Formula & Symmetry & Theory & Cohesive energy with spin-orbit coupling [eV/atom] \\
\hline
Cu1 H6 Ir1 Na2 & No. 164 & r²SCAN & 2.95 \\
Na3Ta2NbN6 & C2/m & r²SCAN & 5.52 \\
LiTaF$_6$ (lithium hexafluorotantalate) & No. 148 & r²SCAN & 5.29 \\
Cu1 F7 Os1 & No. 74 & r²SCAN & 3.92 \\
Rb2TaOCl5 & I4mm & r2SCAN+rVV10 & 4.28 \\
Hf1 Li4 O6 Ru1 & No. 5 & r²SCAN & 5.29 \\
Ir1 Li4 O5 & No. 87 & r²SCAN & 4.34 \\
Cl4 Na1 O1 Os1 & No. 12 & r2SCAN+rVV10 & 3.69 \\